## CsPaO3 (Pm-3m, no. 221)
r²SCAN+rVV10 results
crystal density: 7.94 g/cc
formation energy with respect to competing phases: -138 meV atom⁻¹
cohesive energy: 6.59 eV per atom

## LiFeAs (P4/nmm)
r²SCAN results
crystal density: 4.84 g/cc
formation energy with respect to competing phases: -11 meV atom⁻¹
cohesive energy: 3.53 eV per atom
total density of states (TDOS) at E_F: 0.08 per eV per atom

## Cu7TlP16 (P1, no. 1)
r²SCAN results
crystal density: 4.49 g/cc
formation energy with respect to competing phases: 77 meV atom⁻¹
cohesive energy: 3.57 eV per atom

## Y15Ag16SbSe32 (P1, no. 1)
GGA-PBEsol results
crystal density: 6.24 g/cc
formation energy with respect to competing phases: 33 meV atom⁻¹

## Tl3LaO6 (P21/m)
r²SCAN results
crystal density: 9.78 g/cc
formation energy with respect to competing phases: 41 meV atom⁻¹
cohesive energy: 4.19 eV per atom

## Ca3PbN (Pm-3m, no. 221)
r²SCAN results
crystal density: 4.81 g/cc
formation energy with respect to competing phases: -8 meV atom⁻¹
cohesive energy: 3.70 eV per atom
total density of states (TDOS) at E_F: 0.55 per eV per atom

## K5CuO2S (P4/mmm, no. 123)
r²SCAN+rVV10 results
crystal density: 2.30 g/cc
formation energy with respect to competing phases: 4 meV atom⁻¹
cohesive energy: 3.18 eV per atom

## STO (R-3, no. 148)
r²SCAN results
crystal density: 4.61 g/cc
formation energy with respect to competing phases: 126 meV atom⁻¹
cohesive energy: 6.33 eV per atom
experiment: SrTiO3 (isometric, Pm-3m): density 5.13 g/cm³ (single crystal)

## LiMoO2(AsO4) (Pna2_1, no. 33)
r²SCAN results
crystal density: 4.43 g/cc
formation energy with respect to competing phases: 18 meV atom⁻¹
cohesive energy: 4.87 eV per atom
experiment: density 4.35 g/cm³ (directly measured density)

## zirconium nitride fluoride (P2_1/c, no. 14)
r²SCAN results
crystal density: 5.43 g/cc
formation energy with respect to competing phases: -100 meV atom⁻¹
cohesive energy: 6.62 eV per atom

## PbMg2F6 (P-31m, no. 162)
r²SCAN+rVV10 results
crystal density: 4.97 g/cc
formation energy with respect to competing phases: 38 meV atom⁻¹
cohesive energy: 4.75 eV per atom

## Hf3BeN (Cmcm, no. 63)
r²SCAN results
crystal density: 12.06 g/cc
formation energy with respect to competing phases: -17 meV atom⁻¹
cohesive energy: 6.45 eV per atom
total density of states (TDOS) at E_F: 0.66 per eV per atom

## rock-salt RbCl (Fm-3m)
r²SCAN+rVV10 results
crystal density: 2.86 g/cc
formation energy with respect to competing phases: -352 meV atom⁻¹
cohesive energy: 3.35 eV per atom
experiment: density 2.76 g/cm³ (NaCl type), cohesive energy 152.4 kcal/mol, or 3.304 eV per atom

## Sr2Au3As (Imm2)
r²SCAN results
crystal density: 9.27 g/cc
formation energy with respect to competing phases: 32 meV atom⁻¹
cohesive energy: 3.67 eV per atom
total density of states (TDOS) at E_F: 0.20 per eV per atom

## Cs2KSbBr6 (Fm-3m, no. 225)
r²SCAN+rVV10 results
crystal density: 3.80 g/cc
formation energy with respect to competing phases: 44 meV atom⁻¹
cohesive energy: 2.92 eV per atom

## (H3O)4HfIrF12 (P-1, no. 2)
r²SCAN+rVV10 results
crystal density: 3.84 g/cc
formation energy with respect to competing phases: 53 meV atom⁻¹
cohesive energy: 4.01 eV per atom

## titanium(III) oxyfluoride (P2_1/c, no. 14)
r²SCAN results
crystal density: 4.00 g/cc
formation energy with respect to competing phases: 11 meV atom⁻¹
cohesive energy: 6.17 eV per atom
total density of states (TDOS) at E_F: 0.33 per eV per atom
experiment: TiOF (rutile, P42/mnm): density 4.22 g/cm³ (X-ray density, X-ray cell)

## Pb3Bi2Po2S4 (R-3m, no. 166)
r²SCAN+rVV10 results
crystal density: 8.18 g/cc
formation energy with respect to competing phases: 2 meV atom⁻¹
cohesive energy: 3.36 eV per atom

## pentasulfur hexanitride (C2/c, no. 15)
r²SCAN results
crystal density: 2.19 g/cc
formation energy with respect to competing phases: 692 meV atom⁻¹
cohesive energy: 3.27 eV per atom

## Na5Ru19P12 (P-62m)
r²SCAN results
crystal density: 7.64 g/cc
formation energy with respect to competing phases: 41 meV atom⁻¹
cohesive energy: 5.13 eV per atom
total density of states (TDOS) at E_F: 0.57 per eV per atom

## Ti5Hg3 (Cmmm)
r²SCAN results
crystal density: 9.52 g/cc
formation energy with respect to competing phases: 48 meV atom⁻¹
cohesive energy: 3.19 eV per atom
total density of states (TDOS) at E_F: 0.64 per eV per atom

## K2CuVSe4 (Fddd, no. 70)
r²SCAN results
crystal density: 3.81 g/cc
formation energy with respect to competing phases: -18 meV atom⁻¹
cohesive energy: 3.61 eV per atom

## VTeSe (R3m, no. 160)
r²SCAN+rVV10 results
crystal density: 6.20 g/cc
formation energy with respect to competing phases: 127 meV atom⁻¹
cohesive energy: 4.00 eV per atom
total density of states (TDOS) at E_F: 0.14 per eV per atom

## GdBiSe3 (Pnma, no. 62)
r²SCAN results
crystal density: 7.35 g/cc
formation energy with respect to competing phases: 53 meV atom⁻¹
cohesive energy: 4.01 eV per atom